DFT results

bare wurtzite ZnO(10-10), reaction NH3 → NH2* + H* (dissociative adsorption), 1.34 nm² cell by r2SCAN+rVV10 -> highest occupied orbital energy E_HOMO of the unreacted slab (vacuum level at zero) -5.91 eV, slab ε_LUMO referenced to the vacuum level (before reaction) -4.68 eV, change in outward dipole moment per cell from the initial surface to the transition state 0.21 e Å
uncovered Co(0001) surface, reaction TiCl4 → TiCl3* + Cl* (dissociative adsorption), 0.84 nm² cell by RPBE//r2SCAN+rVV10 (remark: r2SCAN+rVV10 missed its lab check on barriers) -> activation energy from the adsorbed state 0.24 eV, ETS relative to separated reactants -0.14 eV, reverse barrier 0.30 eV
bixbyite In2O3 (space group Ia-3), N on O's site next to Zn on In's site, charge -1, spin 1/2, on the In site with 6 O at a mean 2.19 Å, about C1 symmetry, nucleus: N with 3 In at 2.11 to 2.16 Å, part of the defect and with the most spin by DD-PBE0 on HSE06 geometries -> isotropic part of the nitrogen-14 hyperfine tensor 26.5 MHz, ¹⁴N anisotropic hyperfine constant b (A∥ = a + 2b) 38.8 MHz, ¹⁴N nuclear quadrupole coupling constant 4.83 MHz, N↑ − N↓ in the atom's Voronoi cell 0.887 electrons
4H-SiC, vanadium-on-Si substitution paired with a C interstitial, 4H polytype, charge +2, spin 1/2, on the quasi-cubic site of Si, about Cs symmetry, nucleus: C with 1 C at 1.44 Å and 3 Si at 1.90 to 1.99 Å, 2.92 Å from the atom with the most spin by HSE06 -> principal ¹³C hyperfine coupling constant of smallest magnitude 5.34 MHz, principal ¹³C hyperfine coupling constant of intermediate magnitude -6.08 MHz, largest-magnitude principal component of the carbon-13 HFC tensor -7.84 MHz, core spin-polarisation contribution to the ¹³C Fermi contact term -3.67 MHz
formation of solid CoSi from Co(CO)4(g) and 2 SiH3Cl(g) with release of SiCl2(g), 4 CO(g) and 3 H2(g) by rev-vdW-DF2 (remark: this method missed its lab check, putting depositions too far uphill) -> ΔE_elec of reaction 2.28 eV, Gibbs free energy change at 200 °C for gaseous reactants and products each at 1 bar -0.99 eV, Gibbs free energy change at 300 °C for gaseous reactants and products each at 1 bar -1.60 eV, Gibbs free energy change at 400 °C for gaseous reactants and products each at 1 bar -2.21 eV
MgO, N-on-O substitution paired with a Ti-on-Mg substitution, charge +2, spin 1/2, about C2v symmetry, nucleus: Mg with 5 O at 2.03 to 2.17 Å and 1 N at 2.18 Å, 2.18 Å from the atom with the most spin, mean of 4 alike by HSE06 (remark: the isotropic part lacks core polarization) -> ²⁵Mg isotropic hyperfine coupling constant 0.71 MHz, anisotropic ²⁵Mg hyperfine coupling constant b (A∥ = a + 2b) -0.87 MHz
Ge(111), with one H on each top Ge atom, etch step (*Ge)SiCl3 + HCl(g) → *GeH + SiCl4(g) (HCl breaking the last Si-Ge back bond), 1.25 nm² cell by r2SCAN+rVV10 -> Si-Cl distance at the transition state (a bond that the reaction forms) 2.70 Å, Ge-H distance at the transition state (a bond that the reaction forms) 1.95 Å, scissile Cl–H bond length in the transition structure 1.77 Å, scissile Si–Ge bond length in the transition structure 2.86 Å, lower limit on the imaginary-mode frequency νi at the saddle point 775 cm⁻¹
bare NiSi(010), in the setting Pnma, whose b is the shortest axis, P atom (bonded to 3 Cl, and to 2 Si of the surface) of intact adsorbed PCl3, coverage 0.89 per nm² by PBEsol ΔSCF on r2SCAN+rVV10 geometries (remark: its lab check passed, but had no case like this; the thin slab distorts; the surface is metastable, as it has a lower form; at best metastable, as a reacted form is lower) -> P 2p3/2 core-level binding energy relative to EF (calibrated against one experimental peak) 130.95 eV
GaN with SiO2 films on its polar faces, O vacancy with added 2 F (charge 0; 0.9 Å into the amorphous SiO2 from the interface at the Ga face (0001) of GaN; nearest its centre are F at 1.1 Å, F at 1.5 Å and Si at 2.0 Å) in a stack by PBEsol on HSE06 geometries (remark: atoms' shifts narrowly missed their lab check; one small model of the interface) -> change in initial-state N 1s binding energy caused by the defect at one atom 3.1 Å from its centre -0.16 eV, initial-state ΔBE(Ga 2p) due to the defect (single atom, lower ΔBE of 2 site types 3.2 Å from defect center) 0.02 eV, defect-induced initial-state Ga 2p binding-energy shift for one atom 3.2 Å from the defect center (higher-valued of 2 site types at that distance) 0.23 eV, change in initial-state O 1s binding energy caused by the defect at one atom 3.2 Å from its centre 0.03 eV, change in initial-state O 1s binding energy caused by the defect at one atom 3.3 Å from its centre 0.03 eV, change in initial-state N 1s binding energy caused by the defect at one atom 3.4 Å from its centre 0.07 eV
elementary step SiH(CH3)3* → Si(CH3)3* + H* on CH3-covered Mo(110) with 7.1 preadsorbed CH3 per nm², 1.12 nm² cell by harmonic transition-state theory on RPBE//rev-vdW-DF2 (remark: may be too fast, as any rise to the separated fragments isn't counted; the reactant is unbound in this method, so this means little) -> log10 of the forward rate constant in s⁻¹ at 200 °C -3.6, log10 of the forward rate constant in s⁻¹ at 300 °C -1.1, log10 of the forward rate constant in s⁻¹ at 400 °C 0.7
Sn on In's site with added F near the interface of amorphous HfO2 on amorphous In2O3, 0.3 Å into the amorphous In2O3 from interface 1 by r2SCAN (remark: one site in one model; includes a wider rearrangement of the stack; not checked against measurements) -> Eb (positive if bound) vs. interstitial F 5.8 Å into amorphous In2O3, EF at the valence band maximum of amorphous In2O3 0.66 eV
zb-ZnS:Mg with Mg on 8.33% of cation sites, stress-free, one quasi-random Zn44Mg4S48 cell by HSE06 on r2SCAN+rVV10 geometries (remark: this method missed its lab check) -> theoretical band gap Eg (counting any defect levels) 3.50 eV
nonpolar layered hexagonal Al0.75Sc0.25N with its layers held flat and silicon substituting for 2.08% of the cations and carbon for 2.08% of the anions, stress-free, one quasi-random Al35Sc12SiCN47 cell by HSE06 on r2SCAN+rVV10 geometries (remark: this method missed its lab check) -> theoretical band gap Eg (counting any defect levels) 2.99 eV
GaN, Cd-on-Ga substitution paired with a Mg-on-Ga substitution, charge -1, spin 1/2, about Cs symmetry, nucleus: Mg with 4 N at 2.02 to 2.05 Å, part of the defect, 2.05 Å from the atom with the most spin by HSE06 (remark: the isotropic part lacks core polarization) -> smallest-magnitude principal value of the ²⁵Mg hyperfine tensor 2.61 MHz, ²⁵Mg principal hyperfine coupling constant of intermediate magnitude 4.30 MHz, largest-magnitude ²⁵Mg A-tensor eigenvalue 4.42 MHz
InAs (space group F-43m), in tension along [211], other stresses relaxed by r2SCAN -> stiffness of the softest long-wavelength acoustic mode at a tensile strain of 17.5% 6.0 GPa
AlN, Na-on-Al substitution, charge +2, spin 1, about C3v symmetry, nucleus: Al with 4 N at 1.86 to 1.89 Å, 1.89 Å from the atom with the most spin, mean of 6 alike by PBEsol on HSE06 geometries (remark: the ground state is unsure; may be spin-contaminated) -> ²⁷Al nuclear quadrupole coupling constant (NQCC) 3.55 MHz, N↑ − N↓ in the atom's Voronoi cell 0.000 electrons
the reactant complex of the gas-phase abstraction Rh(C2H4)2(acac) + O → Rh(CH3C(O)CHC(CH2)O)(C2H4)2 + OH, triplet; acac: acetylacetonate by PBE0-D3(BJ)//ωB97X-D3(BJ) (remark: not checked against measurements) -> enthalpy change from the free reactants at 298 K -105.1 kJ/mol
wurtzite BeO (space group P63mc), Ir on Be's site by r2SCAN with HSE06 band edges (remark: spin-orbit coupling matters here, and is left out; less sure for a partly filled d or f shell; the host's gap may be too narrow) -> donor level (+1/0) above Ev 4.05 eV, donor level (+1/0) below Ec 5.51 eV, acceptor level (0/−1) above Ev 5.65 eV, acceptor level (0/−1) below Ec 3.92 eV, double acceptor level (−1/−2) above Ev 6.65 eV, double acceptor level (−1/−2) below Ec 2.91 eV
Si(110) surface with all other sites capped by H, gain peak (mostly the Si-H stretch of SiH bonded to three Si) in the infrared difference spectrum (after less before, reacting groups only, field normal to the surface, 20 cm-1 line width) of the step Si2H6(g) → SiH3* + SiH3* (at two bonded surface atoms (bare Ge and bare Ge)), 1.3 nm² cell by r2SCAN+rVV10 (remark: not checked against measurements; the product may have lower forms) -> increase in infrared intensity per cell (equivalent single line of the same height) 14 km/mol
α-cristobalite SiO2(101) with 4.9 single silanols per nm², reaction O-WF5* + iPrOH → O-WF4(OiPr)* + HF (co-reactant's ligand exchange; following O-H* + WF6 → O-WF5* + HF; the grafted W is bonded to one O of the surface), 1.63 nm² cell by transition-state theory on rev-vdW-DF2//r2SCAN+rVV10 (remark: r2SCAN+rVV10 missed its lab check on barriers) -> base-10 log of the elementary-step rate constant, in s⁻¹, from the adsorbed initial state at 300 °C 4.1, base-10 log of the elementary-step rate constant, in s⁻¹, from the adsorbed initial state at 400 °C 5.3
amorphous indium gallium zinc oxide with an atomic ratio of In:Ga:Zn = 5:1:3, In atom (bonded to 5 O; 2.79 Å from the defect) at interstitial H (charge +1; as a hydroxyl; nearest metals Zn at 2.6 Å, In at 2.6 Å, In at 2.7 Å, In at 2.7 Å and In at 2.8 Å) by r2SCAN (remark: such values missed their lab check, which had only other elements; a learned potential made the glass) -> C_Q(¹¹⁵In) -180 MHz, ηQ 0.66
HfZrO4 (space group P-1, No. 2), Cr in an interstitial position, an ordered alloy by r2SCAN (remark: a lower state may be missing) -> unpaired electron count at charge +5 1, unpaired electron count at charge +4 2, unpaired electron count at charge +3 3, unpaired electron count at charge +2 4, unpaired electron count at charge +1 3, unpaired electron count at charge -3 1
reaction Ru(chd)(CO)3* → Ru(CO)3* + chd* on Al-terminated RuAl(100) precovered with 16.1 H per nm², 1.61 nm² cell, chd: 1,3-cyclohexadiene by rev-vdW-DF2 (remark: this method missed its lab check on clean surfaces' barriers; a lower path may have been missed; only an estimate, as no saddle converged) -> activation barrier relative to the adsorbed reactant 1.30 eV, transition-state energy referenced to the vapor-phase reactant -0.78 eV
amorphous indium gallium zinc oxide with an atomic ratio of In:Ga:Zn = 1:4:1, O atom (bonded to 1 In and 2 Ga; 3.35 Å from the defect) at an O vacancy holding one H (charge +1; as H on metal; the missing O was bonded to 3 Ga; nearest metals Ga at 1.7 Å, Ga at 1.9 Å, Ga at 2.4 Å, Ga at 3.6 Å and Ga at 3.8 Å) by r2SCAN (remark: not checked against measurements; a learned potential made the glass; without the cell's charged background, about 0.2 eV higher per unit of positive charge; with the core hole its sign may differ) -> initial-state O 1s core-level shift (CLS) from the mean O binding energy in the defect-free film -0.39 eV, ΔEB(O 1s, initial state) with respect to the same site in the defect-free cell 0.10 eV